Calculated properties

Formula; Symmetry; System; Functional; Remark; Result
Cs2Ni3S4; Fmmm; -; DFT-PBEsol; -; E_f -0.80 eV atom⁻¹
MgY2Sc; P4mm; neutral interstitial Mg, supercell of 32 atoms; DFT-r2SCAN; -; near-Fermi-level density of states (DOS, window half-width ≈ 0.4 eV) 1.232 states/eV per atom
La3Ir7Pd2; C2/m; Pt at the Ir position (6-fold site), site fraction 1/21; DFT-r2SCAN; -; "a 9.290 angstrom; unit cell dimension b 5.366 angstrom; unit-cell parameter c 9.449 angstrom; ⟨d⟩ from the doped site to its 6 NNs 2.748 angstrom; ΔV/V (per-atom volumes) 0.143 %"
Fe6AlGa2B6; C2/m; -; DFT-PBEsol; -; magnetic moment per atom 0.49 Bohr magnetons per atom
ordered Mg0.5Zn0.5Te; I-42d; (1 1 0) surface, thickness t = 6.7 Å; DFT-PBEsol; -; specific surface energy 0.36 J/m2
Au3Sn2Ge2; C2/m; (0 0 1) surface, thickness t = 6.2 Å; DFT-PBEsol; -; "mean nearest-neighbour distance 2.611 angstrom; height difference between the highest and lowest nuclei in the film 3.742 angstrom; smallest interatomic separation 2.516 angstrom"
Mg14ZrAl; Amm2; Cd at the Mg position (site 7 of 7), 1.79% Cd doping; DFT-PBEsol; -; "a 10.11 angstrom; unit cell dimension b 6.153 angstrom; unit-cell parameter c 11.16 angstrom; ⟨d⟩ from the doped site to its 12 NNs 3.111 angstrom; ΔV/V (per-atom volumes) -0.370 %"
BaMgY2O5; Immm; (100) surface, 5.6 Å film; DFT-HSE06; -; ionisation energy 4.60 eV
Mg4AuSn; R-3m; Mn at the Mg position (10-fold site), site fraction 1/16; DFT-r2SCAN; doubtful; M_tot per cell 3.681 μB
MgRhPtAl; F-43m; Fe at the Rh position, site fraction 1/8; r2SCAN+SOC; doubtful; near-Fermi-level density of states (DOS, window half-width ≈ 0.4 eV) 0.315 states/eV per atom
ordered In0.625Al0.375Sb; Pm; neutral missing In atom (site 3 of 5), supercell of 32 atoms; DFT-r2SCAN; -; "average outward relaxation of the first-neighbor shell around the defect -0.305 angstrom; largest displacement magnitude among host-lattice atoms 0.401 angstrom"
CoPd2; C2/m; -; DFT-PBEsol; -; magnetic moment per atom 0.87 Bohr magnetons per atom
MgAu4CuAl2; R-3m; -; PET-OMAD-S (machine-learned potential); -; E_f -0.38 eV atom⁻¹
TiAl2; Cmmm; Mo at the Al position (site 1 of 3), site fraction 1/24; DFT-HSE06; -; near-Fermi-level density of states (DOS, window half-width ≈ 0.4 eV) 0.369 states/eV per atom
MgCu2SiSSe3; Cm; -; DFT-HSE06; -; calculated band-gap energy 2.25 eV
SrH4N2; Fddd; Rb at the Sr position, site fraction 1/4; DFT-PBEsol; doubtful: it relaxed to a cell whose proportions differ from the given one's by over 8%; "M_tot per cell 1 μB; maximum atom-resolved spin moment 0.056 μB"
Ba2AgIn2; C2/m; Tl at the In position (3-fold site), site fraction 1/12; DFT-r2SCAN; -; "a 12.91 angstrom; unit cell dimension b 5.295 angstrom; unit-cell parameter c 10.33 angstrom; ⟨d⟩ from the doped site to its 3 NNs 3.010 angstrom; ΔV/V (per-atom volumes) 0.217 %"
In5GaP3Sb3; P3m1; Sn at the Sb position (site 1 of 3), site fraction 1/9; DFT-PBEsol; -; energy of substitution 0.59 eV
BaRhCu2; R-3m; -; DFT-PBEsol; -; E_f -0.05 eV atom⁻¹
Pb3Sn3SeTe5; P2/m; neutral missing Sn atom (next to 1 Se and 5 Te), 24-atom supercell, referenced to the pure elements; DFT-PBEsol; -; E_f 1.10 eV
AgCuIn2Bi2; F222; (110) surface, 4.8 Å film; HSEsol; doubtful: it includes the strain energy of another functional's geometry; specific surface energy 0.45 J/m2
Mo3VS6Se2; P3m1; -; HISS; -; maximum atom-resolved spin moment 1.191 μB
HfMnIr2; Fm-3m; neutral Mn on the Ir site, supercell of 32 atoms; PBEsol+DMFT; -; "largest persistent d-electron local moment in the paramagnet 4.004 μB; highest instantaneous on-site magnetic moment of the d electrons 4.099 μB"
Co2Pt3Cu; P4/mmm; -; DFT-HSE06; -; magnetic moment per atom 0.90 Bohr magnetons per atom